Simulation summary

## ZrNbZn6 (space group Amm2)
DFT (PBEsol) results
electronic DOS in a window of about ±0.4 eV centered on the Fermi energy: 0.515 states/eV per atom
energy difference ΔE with respect to the P4/mmm ordered configuration: 0.119 meV per atom

## Fe4O5 (space group Cmcm, orthorhombic)
DFT (PBEsol) results
remark: not the ground state
electronic DOS in a window of about ±0.4 eV centered on the Fermi energy: 0.748 states/eV per atom
spin polarization near the Fermi level: -65.24 %
largest atomic spin magnetic moment: 3.622 μ_B

## ordered WTe1.75S0.25 (space group Pm, monoclinic), +0.75% isotropic strain within the (001) plane
optB88-vdW results
electronic DOS in a window of about ±0.4 eV centered on the Fermi energy: 0.281 states/eV per atom

## TaW2Mo5 (space group P4_2/mmc, tetragonal)
WC results
electronic DOS in a window of about ±0.4 eV centered on the Fermi energy: 0.506 states/eV per atom